{"compound": "M'-YTaO₄", "system": "(010) face, film thickness 16.6 Å", "method": "GGA-PBEsol", "ionization potential (IP) [eV]": 7.58}
{"compound": "Pb₆SeS₅", "space_group": "C2/m, monoclinic", "system": "(010) face, film thickness 19.2 Å", "method": "HSE", "ionization potential (IP) [eV]": 4.71}
{"compound": "tetragonal SnO", "system": "two-dimensional (2D) nanosheet, N = 3 layers", "method": "WC", "ionization potential (IP) [eV]": 4.17, "measured": "SnO (P4/nmm): ionisation energy 4.65 eV (film, p-type, measured in air, photoelectron spectroscopy in air)"}
{"compound": "MgPbO₃", "space_group": "R3c, rhombohedral", "system": "(112̄0) face, film thickness 8.1 Å", "method": "GGA-PBEsol", "ionization potential (IP) [eV]": 6.89}